Compound; Space group; Theory; Electronic DOS at the Fermi energy [per eV per atom]
Cm3P2S; Immm; r²SCAN; 0.27
NiMnSnSe3; P21/m; r2SCAN+rVV10; 0.35